{"formula": "ordered W0.5Mo0.5SeS", "sg": "P3m1", "case": "periodic 4/4 multilayer", "xc": "r2SCAN+rVV10", "G_VRH [GPa]": 38.96, "Hill Young's modulus EH [GPa]": 94.49, "Voigt-Reuss-Hill Poisson ratio ν_VRH": 0.213}
{"formula": "ordered Sc0.5Al0.25Ga0.25N", "sg": "P2/m", "case": "periodic 2/2 multilayer", "xc": "DFT-PBEsol", "E_f [eV/atom]": -1.35}
{"formula": "RbAu3PBr", "sg": "P3m1", "xc": "DFT-PBE", "volume [Å³ per atom]": 32.5}
{"formula": "zinc indium sulfide", "case": "sheet, bilayer, one layer rotated by 180°, S over deeper-lying S", "xc": "PBE+D3(BJ)", "lattice constant a [Å]": 3.876, "average nearest-neighbour interatomic distance [Å]": 2.440, "out-of-plane distance between the outermost atoms [Å]": 21.72, "distance between the centres of the two layers [Å]": 12.23}
{"formula": "CoNiTa4", "sg": "P4/mmm", "case": "periodic 1/1 multilayer", "xc": "SevenNet-0 (machine-learned potential)", "E_f [eV/atom]": 0.15}
{"formula": "ZrAlFe4", "sg": "F-43m", "case": "periodic 1/1 multilayer", "xc": "LDA (VWN)", "electronic DOS in a window of about ±0.4 eV centered on the Fermi energy [states/eV per atom]": 0.878, "spin polarization near EF [%]": -4.83, "maximum spin magnetic moment on a single atom [μB]": 1.515}
{"formula": "YAgSn", "sg": "P63mc", "xc": "DFT-r2SCAN", "E_f [eV/atom]": -0.68}
{"formula": "ordered Al0.25In0.25Ga0.5Sb", "sg": "P-4m2", "case": "periodic 1/1 multilayer", "xc": "PET-OMat-S (machine-learned potential)", "bulk modulus [GPa]": 42}
{"formula": "SrSeS", "sg": "Cmmm", "case": "periodic 1/1 multilayer", "xc": "DFT-r2SCAN", "hole conductivity effective mass (directional harmonic mean) [m₀]": 0.817}
{"formula": "tin diselenide", "case": "sheet, parallel-stacked bilayer with Se directly above non-interfacial Se", "xc": "PBE+D3", "E_vac − E_CBM [eV]": 5.07}
{"formula": "ordered Hf0.25Zr0.25Ti0.5Si0.5Ge0.5", "sg": "Pm", "case": "periodic 2/2 multilayer", "xc": "PET-MAD-S 1.6 (machine-learned potential)", "E_f [eV/atom]": -0.77}
{"formula": "Ni2SnBi", "sg": "P-6m2", "case": "1 + 1 superlattice", "xc": "optB88-vdW", "remark": "doubtful: it includes the strain energy of another functional's geometry", "E_f [eV/atom]": -0.13}